Calculations on an In atom (bonded to 5 O and 1 H; to 5 O without the defect; 2.21 Å from the defect) at interstitial H (charge -1; as H on metal; nearest metals Ga at 1.6 Å, In at 2.2 Å, Zn at 3.5 Å, Zn at 3.8 Å and In at 4.0 Å) in amorphous InGaZnO4 of low density (4.75 g/cm³) with r²SCAN (remark: not checked against measurements; a learned potential made the glass; usually not the lowest form at this charge; without the cell's charged background, about 0.2 eV higher per unit of positive charge; with the core hole its sign may differ) yield an initial-state In 1s binding-energy shift (relative to its element's mean in the defect-free film) of -0.53 eV and an initial-state In 1s binding-energy shift (relative to the same atom without the defect) of -0.26 eV.